Computed values

C16H24N6O10 (P-1) | r2SCAN+rVV10 | CBM effective mass 14.00 m_0
Zr3Sn (Pm-3m) | r2SCAN meta-GGA (remark: metallic, and in good metals electrons carry most of the heat) | κe (Wiedemann–Franz, 300 K) 12 W m-1 K-1 | B/G 2.55 | longitudinal sound velocity vL 4.68 km s⁻¹ | shear sound velocity 2.37 km s⁻¹ | vm 2.66 km s⁻¹ | ΘD 282 K | amorphous limit of the lattice thermal conductivity 0.66 W m-1 K-1
Er2V2O7 (Fd-3m) | r2SCAN+U | principal EFG component Vzz at the V site -6.83 ×10²¹ V/m² | asymmetry parameter of the electric field gradient at V 0.00 | magnitude of CQ(V) 8.59 MHz | highest NQR transition frequency for V 1.84 MHz
NiV(PO4)2 (P21/m) | HSE06 hybrid DFT | calculated electronic band gap 2.94 eV
Ti3Rh2Pd2 (C2/m) | r2SCAN meta-GGA | DOS(EF) 0.79 per eV per atom
ScMgZrTi (P4mm) | r2SCAN meta-GGA | magnitude of CQ(Mg) 5.93 MHz | highest NQR transition frequency for Mg 1.78 MHz | principal EFG component Vzz at the Zr site -1.75 ×10²¹ V/m² | asymmetry parameter of the electric field gradient at Zr 0.00 | magnitude of CQ(Zr) 7.45 MHz | highest NQR transition frequency for Zr 2.23 MHz
ZrPdP (Pnma) | r2SCAN meta-GGA | cell volume per atom 15.9 A^3/atom
MgFe6Sn6 (P6/mmm) | r2SCAN meta-GGA | average imaginary part of the interband relative permittivity (800–2500 nm) 40
Ti3PdO (I4/mcm) | r2SCAN meta-GGA | interband part of Im ε(ω) at a photon energy of 0.5 eV 55 | interband part of Im ε(ω) at a photon energy of 0.75 eV 48 | interband part of Im ε(ω) at a photon energy of 1 eV 38 | interband part of Im ε(ω) at a photon energy of 1.25 eV 31 | interband part of Im ε(ω) at a photon energy of 1.5 eV 26 | interband part of Im ε(ω) at a photon energy of 2 eV 17
Rb2Nb2P2S11 (P2_1/m) | r2SCAN+rVV10 | B/G 2.72 | longitudinal sound velocity vL 3.10 km s⁻¹ | shear sound velocity 1.54 km s⁻¹ | vm 1.73 km s⁻¹ | ΘD 175 K | amorphous limit of the lattice thermal conductivity 0.40 W m-1 K-1
ZnGaSn2 (P4/mmm) | r2SCAN meta-GGA | real permittivity ε′ at 633 nm -48 | absorptive part ε2 of the complex permittivity for 633 nm light 20
PrAuSb2 (P4/nmm) | r2SCAN+rVV10 | reflectivity at 450 nm 56 % | reflectivity at 550 nm 55 % | reflectivity at 633 nm 53 % | reflectivity at 650 nm 52 %
K2ZnSnO4 (I-4) | r2SCAN meta-GGA | ΔEf -1.72 eV atom⁻¹
TiTa4Mn5 (P4/mmm) | r2SCAN meta-GGA | magnetic moment 0.03 μB/atom
Hf3V8In (R3m) | r2SCAN meta-GGA | volume magnetization μ0M 0.062 T | spin polarization at the Fermi level -6 %
La4Zn2N (C2/m) | r2SCAN meta-GGA (remark: metallic, and in good metals electrons carry most of the heat) | B/G 2.64 | longitudinal sound velocity vL 3.34 km s⁻¹ | shear sound velocity 1.67 km s⁻¹ | vm 1.88 km s⁻¹ | ΘD 188 K | amorphous limit of the lattice thermal conductivity 0.42 W m-1 K-1